{"compound": "LaNi₇O₁₂", "space_group": "Im-3, #204", "method": "DFT-PBEsol", "electronic density of states near the Fermi level (within about 0.4 eV) [states/eV per atom]": 0.694, "spin polarization near the Fermi level [%]": -21.42, "highest spin magnetic moment among all atomic sites [μB]": 0.489}
{"compound": "Ba₃Mg₆Pt₃Ag₂Au", "space_group": "Fmm2, #42", "system": "+3% biaxial strain in the (010) plane", "method": "DFT-r2SCAN", "remark": "doubtful: the average over energy may be far from the value at the Fermi level itself, and can even change the other way", "electronic density of states near the Fermi level (within about 0.4 eV) [states/eV per atom]": 0.420}
{"compound": "Cr₆SnSi", "space_group": "R-3, #148", "method": "TPSS", "electronic density of states near the Fermi level (within about 0.4 eV) [states/eV per atom]": 0.835}
{"compound": "ScFe₆Ge₄", "space_group": "R-3m, #166", "system": "spins parallel", "method": "DFT (LDA)", "electronic density of states near the Fermi level (within about 0.4 eV) [states/eV per atom]": 1.054, "spin polarization near the Fermi level [%]": -51.36, "highest spin magnetic moment among all atomic sites [μB]": 1.426}
{"compound": "SnZr3Se6Te2", "space_group": "P3m1", "system": "at 4.5 GPa", "method": "DFT-HSE06", "electronic density of states near the Fermi level (within about 0.4 eV) [states/eV per atom]": 0.146}
{"compound": "Sc₃TeS₂", "space_group": "P-3m1, #164", "system": "at 3 GPa", "method": "HSE06+D3(BJ)", "electronic density of states near the Fermi level (within about 0.4 eV) [states/eV per atom]": 0.407}
{"compound": "Fe₅Pt₆Pd", "space_group": "Cmmm, #65", "system": "spins ferromagnetic", "method": "DFT-PBEsol", "electronic density of states near the Fermi level (within about 0.4 eV) [states/eV per atom]": 0.866, "spin polarization near the Fermi level [%]": -30.71, "highest spin magnetic moment among all atomic sites [μB]": 2.986}
{"compound": "Cr3Mo3Si2", "space_group": "R-3", "method": "BLYP", "electronic density of states near the Fermi level (within about 0.4 eV) [states/eV per atom]": 0.693}
{"compound": "Ga₇N₅P₂", "space_group": "I-4m2, #119", "system": "+2% uniaxial strain along [001]", "method": "DFT-PBEsol", "electronic density of states near the Fermi level (within about 0.4 eV) [states/eV per atom]": 0.077, "elastic strain energy [meV per atom]": 2.006, "axial stress under uniaxial loading (tensile positive) [GPa]": 2.379}
{"compound": "HfTaNb₂Ni₄Si₈", "space_group": "I4mm, #107", "system": "no spin", "method": "DFT-r2SCAN", "electronic density of states near the Fermi level (within about 0.4 eV) [states/eV per atom]": 0.566}
{"compound": "BaSrCo₄P₈", "space_group": "P4/mmm, #123", "system": "at 3 GPa", "method": "DFT-r2SCAN", "electronic density of states near the Fermi level (within about 0.4 eV) [states/eV per atom]": 0.541}
{"compound": "FePtNi₁₄", "space_group": "Amm2, #38", "system": "-0.75% biaxial strain in the (100) plane", "method": "DFT-HSE06", "electronic density of states near the Fermi level (within about 0.4 eV) [states/eV per atom]": 0.276, "spin polarization near the Fermi level [%]": -18.95, "highest spin magnetic moment among all atomic sites [μB]": 3.334}
{"compound": "Ba2HfBiO6", "space_group": "P21/c", "system": "on the lattice of Sr2HfBiO6", "method": "DFT-PBEsol", "electronic density of states near the Fermi level (within about 0.4 eV) [states/eV per atom]": 0.191}
{"compound": "HfTaSi₄C₆", "space_group": "Cm, #8", "method": "SG4", "electronic density of states near the Fermi level (within about 0.4 eV) [states/eV per atom]": 0.263}
{"compound": "Sc2RuAu", "space_group": "P4/mmm", "method": "DFT-PBEsol", "electronic density of states near the Fermi level (within about 0.4 eV) [states/eV per atom]": 0.526}
{"compound": "Ca₂PtRhSi₂", "space_group": "P2₁/m, #11", "system": "-0.75% biaxial strain in the (001) plane", "method": "AM05", "electronic density of states near the Fermi level (within about 0.4 eV) [states/eV per atom]": 0.566}